Simulation summary

We ran r2SCAN+rVV10 on a C atom (in C5H12CuNO; bonded to H, O and 2 C) of the adsorbed product of the step Si-H* + Cu(dmap)2 → Si-Cu(dmap)* + Hdmap (dmap = 1-dimethylamino-2-propoxo) on Si(100)-(2×1), with one H on each dimer atom (coverage 0.85 per nm²) (remark: the product may have lower forms) and found that its r(C-H) is 1.11 Å, its r(C-O) is 1.39 Å, its carbon–carbon bond length is 1.53 Å and its height h above the top non-H atom of the adsorbate-free slab is 3.0 Å.